{"formula": "diamond-cubic germanium", "sg": "Fd-3m, #227", "case": "C_i center, at the measured lattice, charge 0, atom: Ge with 4 Ge at 2.47 to 2.56 Å, 3.9 Å from the defect", "xc": "PBEsol ΔSCF on r2SCAN geometries", "remark": "such values missed their lab check; the ground state's spin is unsure; one k-point can split like atoms by about 0.3 eV", "Ge 2p core-level shift (CLS) referenced to the ideal bulk crystal [eV]": 0.02}